Computed values

Task: estimate the r²SCAN+rVV10 result for a short-circuited Pt(111)/wurtzite AlN(0001)/Pt(111) capacitor (8 cation planes thick, fcc Pt strained to fit the film, abrupt single-domain model, with 1/3 N removed for each outermost cation at its top interface, polarized away from the top interface) (remark: not checked against measurements; an electrode reconstructed; an electrode reconstructed in the reference capacitor; includes any change in the interface's reconstruction).
Answer: energy change from the stoichiometric interface (relative to N2 at 0 K, uncorrected) 1.80 eV per N removed